PBEsol gives a neutral O vacancy (site 1 of 3) in Cl₂Ni₃O₁₀Se₄ in C2/m, monoclinic (38-atom cell, chemical potentials of the pure elements) (remark: not the ground state) a defect formation enthalpy ΔHf of 1.49 eV. GW (G0W0 from PBEsol) predicts that Hf₃O₈Zr in Amm2, orthorhombic has a calculated largest energy gap near the Fermi level of 6.079 eV and a calculated energy gap between occupied and unoccupied states of 6.079 eV. PBEsol+D3 gives a 2D sheet of SSb₂Se₂ in R3m, rhombohedral (3L) (remark: doubtful: the smearing may have much effect on the result) an electron affinity χ of 5.96 eV. N12 predicts that a neutral Al vacancy in MnAu4Al2 in I4/mmm (28-atom cell, from the pure elements) (remark: doubtful: it includes the strain energy of another functional's geometry) has a defect formation enthalpy ΔHf of 1.55 eV. PET-OMat-S (machine-learned potential) predicts that AgPt₃(112̄0) surface in R3̄m, rhombohedral (8.3 Å thick film) has a surface energy per unit area of 1.68 J/m^2. PBEsol gives K substituting for Rb (site 1 of 2) in RbSe in P31m (1 in 18) a calculated largest energy gap near the Fermi level of 0.780 eV and a calculated energy gap between occupied and unoccupied states of 0.780 eV. MS-PBEl predicts that HfPd₂Zr₃(110) surface in P4mm, tetragonal (9.3 Å thick film) has an electronic DOS in a window of about ±0.2 eV centered on the Fermi energy of 0.898 states/eV per atom. r2SCAN gives Sb-site Ge (site 2 of 3) in Al₂AsSb in Cm, monoclinic (site fraction 1/8) an electronic DOS in a window of about ±0.4 eV centered on the Fermi energy of 0.288 states/eV per atom. PBEsol predicts that P-site Te in BaPPt₂ in I4₁/amd, tetragonal (site fraction 1/8) has an electronic DOS in a window of about ±0.4 eV centered on the Fermi energy of 0.325 states/eV per atom. LDA gives AsC₂Hf₄In in P6̄m2, hexagonal an electronic DOS in a window of about ±0.2 eV centered on the Fermi energy of 0.404 states/eV per atom. r2SCAN+rVV10 predicts that AgCl₆KOs in P312, trigonal has a maximum site-projected spin moment of 1.448 Bohr magnetons. r2SCAN+SOC gives a neutral Pt-on-vanadium antisite defect (site 1 of 4) in PtV₁₅ in Pm3̄m, cubic (supercell of 32 atoms) an electronic DOS in a window of about ±0.4 eV centered on the Fermi energy of 1.173 states/eV per atom. HSE06 predicts that Ba₃H₁₀Rh₂Sr in Pmm2, orthorhombic has a calculated bandgap energy of 0.85 eV. PBEsol gives Au₂InSb(112̄0) surface in R3̄m, rhombohedral (10.4 Å thick film) (remark: doubtful: the cell's symmetry or starting geometry may have kept it from a lower structure) a surface energy per unit area of 0.69 J/m^2. HSE06 gives Ag₃Al₄AuO₈ in Imm2, orthorhombic (remark: doubtful: it includes the strain energy of another functional's geometry) a formation energy referenced to the P63/mmc phases of AgAlO₂ and AuAlO₂ of -9.098 meV atom⁻¹. rVV10 predicts that a neutral Pt-on-S antisite defect (site 6 of 6) in HfNbPtS₆ in P3m1, trigonal (supercell of 36 atoms) has an electronic DOS in a window of about ±0.4 eV centered on the Fermi energy of 0.302 states/eV per atom.